Simulation summary

HSE06-D3(BJ)//r²SCAN+rVV10 run on H-covered Ge(001)-2×1, neutral S atom on Ge's site, 1.28 nm² cell (remark: r2SCAN+rVV10 missed its lab check; its electronic state is in doubt) finished: segregation energy from the ninth atomic layer to the top atomic layer, with that site's H gone to the gas as ½ H2 (negative if favourable) = -1.39 eV